Calculated properties

Compound; Space group; System; experiment; Functional; Result
La3HfSb5; P63/mcm; -; -; PBEsol, harmonic; "lowest Γ-point optical phonon frequency (PBEsol, negative if imaginary) 41 cm^-1; highest Γ-point phonon frequency without LO-TO splitting (PBEsol) 173 cm^-1; min ωph(q) over cell-doubling q (PBEsol, < 0 if imaginary) 37 cm^-1; most negative phonon frequency (PBEsol, 0 if no imaginary modes) 0 cm^-1; ω_max (PBEsol phonons) 173 cm^-1; PBEsol mean phonon frequency ⟨ω⟩ 109 cm^-1"
CaCO3·6H2O; C2/c; -; -; an optimally tuned hybrid (PBE-based); "offset of the lowest direct gap above the band gap, calculated with the optimally tuned hybrid 0.00 eV; tuned fraction of short-range exact exchange 41.7 %; spread of the WF selected for tuning 3.16 Å²"
TcAs; Pnma; -; -; r2SCAN+rVV10; volume 15.1 Å3/atom
NaCrZrF7; C2/m; -; -; r2SCAN+U; heat of formation -3.43 eV/atom
ordered Hg0.8Cd0.2; P213, cubic; -; -; DFT-r2SCAN; "density ρ 11.69 g cm⁻³; signed distance to the hull of all other phases (positive above) 33 meV atom⁻¹; cohesive energy (E_coh) 0.56 eV/atom; electronic DOS g(EF) 0.129 per eV per atom"
ordered LaI2.25Br0.75; Pm, monoclinic; -; -; DFT-HSE06; calculated band gap 2.73 eV
CoNiF6; P-31c, trigonal; -; -; r2SCAN+U; "highest magnetic moment on any atom 1.72 μB; net magnetization 0.41 T; energy change from FM to the most stable non-FM ordering 5.5 meV per magnetic atom"
CsAlO2; Fd-3m; -; -; DFT-r2SCAN; "density ρ 4.75 g cm⁻³; signed distance to the hull of all other phases (positive above) -175 meV atom⁻¹; cohesive energy (E_coh) 5.26 eV/atom"
K2CoO2; Ibam; -; -; r2SCAN+rVV10; "highest magnetic moment on any atom 2.30 μB; net magnetization 0.00 T; energy change from FM to the most stable non-FM ordering -36.3 meV per magnetic atom"
VF4; Cmce; -; VF4 (P21/c): formation enthalpy = -2.78 eV/atom (298 K); r2SCAN+U+rVV10; heat of formation -2.98 eV/atom
BaK2S2; P-3m1, trigonal; -; -; DFT-HSE06; calculated direct band gap 3.77 eV
SnAuLa; P-6m2, hexagonal; treated as non-magnetic; -; DFT-r2SCAN; heat of formation -0.91 eV/atom
SrCaCoH5; Imm2; -; -; DFT-r2SCAN; net magnetic moment μ 0.00 μ_B/atom
ordered InTe0.5S0.5; Pmmn, orthorhombic; -; -; DFT-HSE06; calculated direct band gap 1.40 eV
V3Se7; C2/m, monoclinic; -; -; DFT-PBE; "highest magnetic moment on any atom 0.55 μB; net magnetization 0.04 T; magnitude of the spin polarisation of the Fermi-level density of states 6 %; energy change from FM to the most stable non-FM ordering -3 meV per magnetic atom"
Al7Be8Co8Nb6; Fm-3m, cubic; -; -; DFT-PBEsol; heat of formation -0.38 eV/atom